Compound & Symmetry & System & Functional & Remark & Result & expt. \\
\hline
Sn3S5Se & P31m & nanosheet, 2 layers & r²SCAN+D3(BJ) & - & average electron effective mass 0.38 m₀ & - \\
Cs3RbGe2Cl6Br2 & Amm2 & - & HSE06 & - & V/N 36 Å³/atom & - \\
Ti3Nb2Al2 & R-3m & neutral Al-on-Ti antisite (next to 4 Al, 6 Nb and 4 Ti), 28-atom cell & OFR2 & - & D(E) averaged from about 0.4 eV below to about 0.4 eV above EF 0.953 states/eV per atom & - \\
RbO4I (001) surface & I4_1/a & 12.9 Å film & HSE06 & - & ionization potential (IP) 9.0 eV & - \\
Ca2ZnSn & P4/mmm & - & rev-vdW-DF2 & - & D(E) averaged from about 0.4 eV below to about 0.4 eV above EF 0.442 states/eV per atom & - \\
scandium iron aluminum germanide (Sc2FeAl4Ge2) & I4/mmm & (101) facet, 7.8 Å film & r2SCAN & - & average nearest-neighbor distance ⟨dNN⟩ 2.532 Å; separation of the film's two opposite outermost atomic planes 7.119 Å; shortest nearest-neighbor distance 2.367 Å & - \\
intermetallic Ta2Pt4Ni3 (001) surface & C2/m & 7.5 Å film & HISS & - & WF 4.8 eV & - \\
palladium tin selenide (PdSnSe4) & - & neutral selenium vacancy (V_Se) (next to 2 Pd and 1 Sn) in a sheet, 36-atom cell, from the pure elements & PBEsol & - & energy of formation 1.2 eV & - \\
Mn2GeS4 & Fd-3m & neutral germanium antisite on the manganese site (Ge_Mn), 28-atom cell & r2SCAN & - & D(E) averaged from about 0.4 eV below to about 0.4 eV above EF 0.266 states/eV per atom; spin polarization near the Fermi level 51.26 %; net spin magnetic moment per cell 33.99 Bohr magnetons; largest atomic spin magnetic moment 4.394 Bohr magnetons & - \\
rubidium magnesium zinc fluoride (Rb2MgZnF6) & P4/mmm & zinc-site gallium (Ga_Zn), 1 in 4 & GW (G0W0@HSE06) & - & calculated largest gap near EF 5.302 eV; calculated ε(lowest unoccupied) − ε(highest occupied) 3.521 eV & - \\
tungsten carbide (W4C3) & I4/mmm & neutral tungsten vacancy (V_W) (4-fold site), 35-atom cell, C-rich & HSE06 & doubtful: it includes the strain energy of another functional's geometry & energy of formation 1.5 eV & - \\
vanadium silicide (V5Si) & Cmmm & (010) facet, 18.3 Å film & r2SCAN & - & calculated band-gap energy 0.0 eV & - \\
chalcopyrite MgSnSb2 & - & - & optB86b-vdW & - & calculated largest gap near EF 0.305 eV; calculated ε(lowest unoccupied) − ε(highest occupied) 0.305 eV & - \\
titanium silver sulfide (Ti3Ag3S8) & R-3m & - & N12 & - & V/N 19 Å³/atom & - \\
intermetallic TiV5W2 & I4/mmm & titanium-site zirconium (Zr_Ti), 1 in 4 & r²SCAN+SOC & - & energy of substitution 0.8 eV & - \\
magnesium zirconium arsenide (MgZr2As2) & P4/mbm & (101) facet, 12.8 Å film & LDA & - & D(E) averaged from about 0.2 eV below to about 0.2 eV above EF 0.583 states/eV per atom & - \\
Ca2Sn2Se3S & I4/mmm & - & WC & - & energy relative to the composition-weighted average of CaSnS2 and CaSnSe2 in their P4/mmm forms 4.165 meV atom⁻¹ & - \\
WSTe & - & neutral sulfur vacancy (V_S) in a sheet, 36-atom cell & r2SCAN & - & ionization potential (IP) 5.1 eV & - \\
Si11C3 & Cm & - & GFN1-xTB (tight binding) & - & D(E) averaged from about 0.4 eV below to about 0.4 eV above EF 0.105 states/eV per atom & - \\
barium titanium hydride (BaTiH4) & R-3m & (11-20) facet, 3.4 Å film & PBEsol+DMFT & - & largest persistent d-electron local moment in the paramagnet 1.323 Bohr magnetons; largest instantaneous d-electron local moment 1.939 Bohr magnetons; QP mass enhancement 2.692 & - \\
calcium lead antimonide (Ca20PbSb11) & Amm2 & - & PBEsol & - & D(E) averaged from about 0.4 eV below to about 0.4 eV above EF 0.326 states/eV per atom & - \\
intermetallic Ti4NbGa3 (100) surface & I4/mmm & 4.4 Å film & PET-OMAD-S (machine-learned potential) & - & specific surface energy 1.7 J m-2 & - \\
hafnium molybdenum tin selenide (HfMoSn2Se8) & C2/m & nanosheet, 1 layer & HSE06 & not the ground state; doubtful: it includes the strain energy of another functional's geometry & E_f -0.6 eV/atom & - \\
SrSnO3 (strontium tin oxide) & Cmcm & (110) facet, 12.2 Å film & AM05 & - & calculated band-gap energy 1.9 eV & bulk SrSnO3 (Pnma): band gap = 4.0 eV (approximate value) \\